Compound; Space group; System; Method; Remark; Result; experimental value
IrAgCu2; Pmm2; -; HSE06; -; lowest zone-center optical phonon frequency (negative if imaginary) 58.90 1/cm; -
CsRb3Br3I; Amm2; -; r2SCAN+D3(BJ)-ATM; doubtful; orientationally averaged effective hole mass (harmonic average) 1.946 m_0; -
Pb3SnS4; R-3m; biaxially strained by +1.2% in the (0001) plane; r2SCAN; -; "strain energy Es 1.934 meV atom⁻¹; direction-averaged in-plane stress σip (positive for tension) 0.980 GPa"; -
D03 Cu3Al; -; +0.75% uniaxial deformation along [111]; BLYP; -; calculated bandgap energy 0.00 eV; -
ordered Zr0.5Ti0.5Se2; C2/m; -; HSE06; doubtful: it includes the strain energy of another functional's geometry; enthalpy of formation -1.40 eV per atom; -
CdHgZn3Te5; Imm2; -; PBEsol; -; enthalpy of formation -0.33 eV per atom; -
BaLaScHfO6; R3; -; PBEsol; -; calculated bandgap energy 4.32 eV; -
InGaZnO4 (IGZO); R3m; pressure: 8 GPa; PBEsol on HSE06 bands + spin-orbit coupling; -; "direction-averaged μe at 300 K 319.4 cm² V⁻¹ s⁻¹; μe,ab (300 K) 339.4 cm² V⁻¹ s⁻¹; mobility of electrons parallel to the c axis at T = 300 K 279.2 cm² V⁻¹ s⁻¹"; InGaZnO4 (amorphous): electron mobility 20.8 cm²/(V s) (7.7e+19 carriers per cm³, 298 K, Hall mobility, n-type, nominal target composition, film Zn content differs, van der Pauw), electron mobility 10 cm²/(V s) (298 K, film deposited at room temperature), electron mobility 10 cm²/(V s) (Hall mobility, low-quality film (low laser fluence), annealed at 400 C)
NbRh3In2; P4/mmm; -; HSE06; -; bulk modulus 189 GPa; -
Ti2GaB3; Imm2; -; r2SCAN; -; "calculated density 5.267 g/cm^3; average nearest-neighbor distance 2.001 Å; a-axis lattice constant 3.203 Å; b 6.747 Å; unit-cell parameter c 5.773 Å; average bond length from B to its 3 closest atoms 1.850 Å"; -
Ni2RhAl; P4/mmm; on the lattice of Pt2RhAl; HISS; -; net spin moment 0.52 μB/atom; -
CdIn2SiN4; I-42m; pressure: 15 GPa; GW (G0W0 from HSE06); -; calculated bandgap energy 2.22 eV; -
Cu3VS2Te2; Cmm2; -; mBEEF; -; enthalpy of formation -0.48 eV per atom; -
rocksaline MgMoN2; -; -1% uniaxial deformation along [0001]; AM05; -; static relative permittivity 15.2; -
Cu2InGaTe4; I-42m; biaxially strained by +0.5% in the (001) plane; PET-MAD-S 1.6 (machine-learned potential); without LO-TO splitting; ω_max(Γ) 209 1/cm; -
MgCo5; P-62m; in the unit cell of MgRh5; r2SCAN; "doubtful: a control may not isolate what it is meant to, or may not be quite as described; without LO-TO splitting"; ω_max(Γ) 302 1/cm; -
Ni3InSn2; P6/mmm; -; LDA; doubtful; density of electronic states g(E) within roughly 0.2 eV on either side of the Fermi level 0.358 states/eV per atom; -
Ti3Mo2; I4/mmm; -; PBEsol; -; enthalpy of formation -0.05 eV per atom; -
Pb2MgCrO6; I4/m; -; HSE06; without LO-TO splitting; ω_max(Γ) 767 1/cm; -
Cd2Zn3S2Te3; R3m; at 1 GPa; MACE-MPA-0 (machine-learned potential); -; V/N 28.0 Å³/atom; -
ScGaAl2N4; P3m1; -; PET-OMat-S (machine-learned potential); -; bulk modulus 165 GPa; -
SrYIr4; F-43m; -; r2SCAN; -; bulk modulus 187 GPa; -
Ag5Sn; R32; -; PBEsol; -; V/N 17.6 Å³/atom; -
LaTaSi3; P63/mmc; -; r2SCAN; -; V/N 19.4 Å³/atom; -